Calculated properties

Task: estimate the PBEsol result for an Al atom occupying a Zn lattice site in Y$_2$Rh$_2$Zn (space group Immm) (25% Al).
Answer: density of states within about 0.4 eV of the Fermi level 0.539 states/eV per atom

Task: estimate the r2SCAN+SOC result for tetragonal VIr.
Answer: density of states within about 0.4 eV of the Fermi level 1.049 states/eV per atom

Task: estimate the r2SCAN+rVV10 result for a Mg atom occupying an Al lattice site in L12 titanium trialuminide (1 in 24).
Answer: density of states within about 0.4 eV of the Fermi level 0.508 states/eV per atom

Task: estimate the vdW-DF-C09 result for LaCu$_3$Ni$_2$ (space group P6/mmm).
Answer: density of states within about 0.4 eV of the Fermi level 0.445 states/eV per atom

Task: estimate the v2-sregTM result for Pb substituting for In (10-fold site) in Sr3In11 (space group C2/m) (1 in 22).
Answer: density of states within about 0.4 eV of the Fermi level 0.385 states/eV per atom

Task: estimate the HSE12 result for an Au atom occupying a Ni lattice site (next to 6 Al and 6 Ni) in Ni$_5$Al$_3$ (space group Cmmm) (1 in 20).
Answer: density of states within about 0.4 eV of the Fermi level 0.278 states/eV per atom

Q: What does optPBE-vdW give for a Sb atom occupying an As lattice site (site 3 of 3) in La$_2$Cu$_3$AuAs$_4$ (space group C222) (1 in 12)?
A: The density of states within about 0.4 eV of the Fermi level is 0.237 states/eV per atom.

Q: What does r2SCAN+rVV10 give for a neutral W vacancy (site 2 of 3) in W5Mo3 (space group P4/mmm) (32-atom cell)?
A: The density of states within about 0.4 eV of the Fermi level is 0.547 states/eV per atom.

Q: What does OFR2 give for TaNbN (space group P-3m1)?
A: The density of states within about 0.4 eV of the Fermi level is 0.446 states/eV per atom.

Q: What does MS0 give for a Pt atom occupying an Ir lattice site in CaIrO$_3$ (calcium iridate) (space group P6$_3$22) (1 in 6)?
A: The density of states within about 0.4 eV of the Fermi level is 0.317 states/eV per atom.

Q: What does r2SCAN give for a Hf atom occupying an Y lattice site in Y$_4$SiSb$_2$ (space group I$\bar{4}$2d) (1 in 16)?
A: The density of states within about 0.4 eV of the Fermi level is 0.758 states/eV per atom.

Q: What does WC give for an Au atom occupying an Ag lattice site in AgTlO$_2$ (space group R$\bar{3}$m) (25% Au)?
A: The density of states within about 0.4 eV of the Fermi level is 0.300 states/eV per atom.

Task: estimate the HSE06 result for Ti substituting for Sc (next to 4 Pt and 4 Rh) in Sc3Rh2Pt (space group P4/mmm) (3.7% Ti).
Answer: density of states within about 0.4 eV of the Fermi level 0.377 states/eV per atom

Q: What does LDA give for a neutral Se-on-Pd antisite (site 2 of 2) in PtPd$_3$Se$_8$ (space group C2/m) (36-atom cell)?
A: The density of states within about 0.4 eV of the Fermi level is 0.370 states/eV per atom.

Task: estimate the LDA result for Y$_5$C (space group R$\bar{3}$m).
Answer: density of states within about 0.4 eV of the Fermi level 1.256 states/eV per atom

Task: estimate the HSE06 result for LaCdIn$_2$Al$_4$ (space group P4/mmm).
Answer: density of states within about 0.4 eV of the Fermi level 0.298 states/eV per atom

Task: estimate the HSE06 result for a Pt atom occupying a Ru lattice site (site 1 of 2) in HfZr$_5$Ru$_4$ (space group P4/mmm) (25% Pt).
Answer: density of states within about 0.4 eV of the Fermi level 0.502 states/eV per atom

Q: What does r2SCAN give for HfNi$_3$Zn$_2$ (space group P$\bar{3}$m1)?
A: The density of states within about 0.4 eV of the Fermi level is 0.570 states/eV per atom.

Task: estimate the BEEF-vdW result for Ba$_3$Ag$_8$ (space group Immm).
Answer: density of states within about 0.4 eV of the Fermi level 0.387 states/eV per atom

Task: estimate the vdW-DF3-opt1 result for WC-type niobium mononitride (space group P$\bar{6}$m2).
Answer: density of states within about 0.4 eV of the Fermi level 0.158 states/eV per atom

Q: What does r2SCAN give for a Ni atom occupying an Ir lattice site in V$_2$MoIr (space group Fm$\bar{3}$m) (1 in 8)?
A: The density of states within about 0.4 eV of the Fermi level is 0.941 states/eV per atom, the spin polarisation near the Fermi level is 32.28 %, the net spin moment of the cell is 6.038 μB and the largest spin moment on one atom is 0.892 μB.

Q: What does r2SCAN give for a neutral vacancy on the C sublattice (site 2 of 4) in W$_3$MoC$_2$ (space group P2/m) (36-atom cell)?
A: The density of states within about 0.4 eV of the Fermi level is 0.479 states/eV per atom.

Q: What does HSE06 give for a neutral vacancy on the Hf sublattice (site 1 of 2) in Hf$_4$VC$_5$ (space group R$\bar{3}$m) (30-atom cell)?
A: The density of states within about 0.4 eV of the Fermi level is 0.307 states/eV per atom.

Task: estimate the r2SCAN+SOC result for Ba$_2$Au$_3$Ga$_4$Ge (space group C222).
Answer: density of states within about 0.4 eV of the Fermi level 0.466 states/eV per atom